Simulation summary

When the band of the O-H stretch of OH bonded to Si (one mode per cell) at the reacting site before the step O-SiMe3* + SiCl4 → O-SiCl3* + SiMe3Cl (earlier: SiMe3(NMe2) binds at O-H and loses NMe2 as HNMe2) on α-cristobalite SiO2(101) surface with 4.9 single silanol groups per nm² (1.6 nm² per periodic cell) is calculated with r2SCAN+rVV10 (remark: not checked against measurements), the absolute IR intensity A per cell (E-field perpendicular to the surface) is 31 km/mol.